DFT results

Al3GaS2Se4 in Cm, No. 8 | DFT-PBEsol | harmonic mean of the directional hole effective masses: 0.433 m₀ | modulus of rigidity (Hill average): 12.21 GPa | Young's modulus E in the Hill approximation: 31.92 GPa | Γ-point frequency of the computational cell's topmost phonon branch: 486.9 cm^-1 | energy of mixing ΔE_mix (reference states: Ga2SSe2 and Al2SSe2, both in space group I41md): 1.598 meV atom⁻¹ | Poisson's ratio from the Hill-averaged bulk and shear moduli: 0.307
MgHfIrAl in F-43m | DFT-PBEsol | harmonic mean of the directional hole effective masses: 0.623 m₀
CsKGaCl5 in Imm2, No. 44 | r²SCAN+D3(BJ)-ATM (remark: doubtful) | harmonic mean of the directional hole effective masses: 2.232 m₀
Ga3InS6 in R3, No. 146 | DFT-r2SCAN | harmonic mean of the directional hole effective masses: 0.619 m₀
Cu2HgSiS4 in I-42m, No. 121 | DFT-PBEsol | harmonic mean of the directional hole effective masses: 0.326 m₀ | modulus of rigidity (Hill average): 30.42 GPa | Young's modulus E in the Hill approximation: 81.54 GPa | elastic stiffness constant C11: 112.8 GPa | elastic stiffness constant C12: 75.39 GPa
K4SiGeAs4 in I222, No. 23 | PBEsol+D3(BJ) | harmonic mean of the directional hole effective masses: 0.779 m₀ | energy of mixing ΔE_mix (reference states: K2SiAs2 and K2GeAs2, both in space group Ibam): 1.196 meV atom⁻¹
Tl2CaF4 in I4/mmm | EV93 (remark: doubtful) | harmonic mean of the directional hole effective masses: 2.399 m₀
CdHfN2 in I-42d, No. 122 | AM05 (remark: doubtful) | harmonic mean of the directional hole effective masses: 1.289 m₀
HgGaAlTeS2Se in P1 | DFT-PBEsol | harmonic mean of the directional hole effective masses: 0.299 m₀ | modulus of rigidity (Hill average): 20.36 GPa | Young's modulus E in the Hill approximation: 51.81 GPa | Γ-point frequency of the computational cell's topmost phonon branch: 428.4 cm^-1 | energy of mixing ΔE_mix (reference states: HgGaAlS3Se and HgGaAlTe3Se, both in space group P1): 10.76 meV atom⁻¹ | Poisson's ratio from the Hill-averaged bulk and shear moduli: 0.272
PbSbO2F in P2_1/m, No. 11 | DFT-PBEsol (remark: doubtful) | harmonic mean of the directional hole effective masses: 1.387 m₀
Ga3Al2As4Sb in Cm, No. 8 | DFT-r2SCAN | harmonic mean of the directional hole effective masses: 0.178 m₀
Mg4SnSe5 in Immm, No. 71 | DFT-r2SCAN | harmonic mean of the directional hole effective masses: 0.216 m₀
Ga2GeSe in I-42d, No. 122 | DFT-r2SCAN (remark: doubtful) | harmonic mean of the directional hole effective masses: 0.131 m₀
K2InTlI6 in R3, No. 146 | DFT (LDA) | harmonic mean of the directional hole effective masses: 0.962 m₀
chalcopyrite ZnSiN2 | PBEsol+U | harmonic mean of the directional hole effective masses: 1.251 m₀ | modulus of rigidity (Hill average): 124.3 GPa | Young's modulus E in the Hill approximation: 311.9 GPa | elastic stiffness constant C11: 316.5 GPa | elastic stiffness constant C12: 147.0 GPa
Cd2TiO4 in C2/m, No. 12 | DFT-r2SCAN (remark: doubtful: two programs disagree under PBEsol) | harmonic mean of the directional hole effective masses: 2.526 m₀